First-principles data

Q: What does rev-vdW-DF2 give for PtS6Ti2 (P-3m1, No. 164) (on the lattice of Hf2PtS6)?
A: The Poisson's ratio (Hill average) is 0.146.

Q: What does HSE06 hybrid DFT give for Bi2ScSe4 (R-3m, No. 166)?
A: The density of states within about 0.2 eV of the Fermi level is 0.383 states/eV per atom.

Q: What does PET-OMat-S (machine-learned potential) give for LiTe2Yb (Fd-3m, No. 227)?
A: The shear modulus (Hill average) is 20.50 GPa, the Young's modulus (Hill average) is 51.42 GPa, the highest zone-centre vibration of the computed cell is 207.7 cm⁻¹, the energy relative to the R-3m order is 0.592 meV/atom, the Poisson's ratio (Hill average) is 0.254 and the longitudinal speed of sound in a polycrystal is 3.112 km/s.

Task: estimate the PET-OMat-S (machine-learned potential) result for MgSSe2Zn2 (Cmc2_1, No. 36).
Answer: shear modulus (Hill average) 23.88 GPa, Young's modulus (Hill average) 62.67 GPa, Poisson's ratio (Hill average) 0.312, longitudinal speed of sound in a polycrystal 4.638 km/s, transverse speed of sound in a polycrystal 2.423 km/s and elastic Debye temperature 281.8 K

Task: estimate the HSE06 hybrid DFT result for Mg2Pt9Ir (P4/mmm) (remark: doubtful).
Answer: shear modulus (Hill average) 87.64 GPa, Young's modulus (Hill average) 231.7 GPa, elastic constant C11 288.1 GPa, elastic constant C12 180.2 GPa, elastic constant C13 180.4 GPa and elastic constant C33 290.9 GPa

Q: What does rMS-RPBEl give for OTi3Zr (Pm-3m, No. 221)?
A: The volume is 15.5 Å³ per atom.

Q: What does HSE06 hybrid DFT give for Al3Au4La (P4/mmm, No. 123) (remark: without LO-TO splitting)?
A: The top optical phonon is 336 cm⁻¹.

Task: estimate the HSE06 hybrid DFT result for AuCaCuGeS4 (C2, No. 5).
Answer: theoretical band gap 1.16 eV

Q: What does DFT (PBEsol) give for Ni8Zr (I4/mmm, No. 139) (spins ferromagnetic)?
A: The density of states within about 0.4 eV of the Fermi level is 1.417 states/eV per atom, the spin polarisation near the Fermi level is -25.84 % and the largest spin moment on one atom is 0.280 μB.

Task: estimate the r2SCAN+D3(BJ) result for A7 phosphorus (R-3m, No. 166) (-3% biaxial strain in the (0001) plane).
Answer: density of states within about 0.2 eV of the Fermi level 0.178 states/eV per atom, mean Fermi velocity 7.714 10⁵ m/s, energy relative to the unstrained cell 21.63 meV/atom and mean in-plane stress, positive in tension -7.527 GPa

Task: estimate the HSE06 hybrid DFT result for SrPbZnSb2 (Cmc21).
Answer: theoretical band gap 0.00 eV

Task: estimate the r2SCAN+rVV10 result for As2NNi2Sr2 (C2/m, No. 12) (+2% uniaxial strain along [001], other dimensions held).
Answer: density of states within about 0.2 eV of the Fermi level 0.590 states/eV per atom